Calculated properties

1. BiNbS2 in P-6m2: r2SCAN+rVV10 enthalpy of formation -0.97 eV/atom
2. ZrCu2Cd(331) slab in Fm-3m: r²SCAN WF 4.23 eV
3. karrooite (MgTi2O5) in Cmcm: DD-r2SCANH computed E_gap 5.20 eV [measured: band gap = 3.4 eV (pseudobrookite)]
4. AgHg2AsBr2 in Pna21: r²SCAN electron effective mass 0.19 m0
5. Hf3Zr3RhIn2 in P-62m: anisotropic Eliashberg theory in r2SCAN r2SCAN superconducting critical temperature from the anisotropic Eliashberg equations 6.1 K
6. Rb2NaInO3 in Cmme: HSE net magnetization 0.00 μB per atom
7. Hg3Pb4 in I-43d: a learned potential, quasi-harmonic to first order, on a structure that the potential relaxed and DFT didn't αL (directional avg., 300 K, ML potential) 24.6 ppm/K, MLIP-predicted mode-averaged Gruneisen parameter at room temperature 2.31, thermal pressure coefficient at room temperature from a machine-learning potential 3.44 MPa/K, linear thermal expansion coefficient along the a axis at room temperature from a machine-learning potential 24.6 ppm/K, αb (300 K, MLIP) 24.6 ppm/K, MLIP-predicted c-axis CTE at room temperature 24.6 ppm/K
8. SrPtZn in Pnma: r²SCAN solar absorptance αs (flat surface) 44 %, localised surface plasmon Q factor (−ε1/ε2) for 633 nm light 0.00, reflectivity R(λ = 633 nm) 51 %, luminous transmittance in daylight (10 nm film) 26 %
9. ScAlCO in R-3m: r2SCAN+rVV10 with independent particles and HSE06's gap electronic contribution to the relative permittivity at the independent-particle level 6.89, polarization anisotropy of the absorption onset 0.04 eV, α(589 nm) 0.00 per μm
10. CaCuPb3 in Pm-3m: r²SCAN density 8.18 g/cm3, decomposition energy (negative if stable) 315 meV/atom, cohesive energy 2.89 eV/atom, electronic DOS g(EF) 0.51 per eV per atom
11. PdGa5 in I4/mcm: r2SCAN, from the optical spectrum plasma frequency of the conduction electrons 5.16 eV
12. ScP2O6F in I-42d: r²SCAN εs 6.8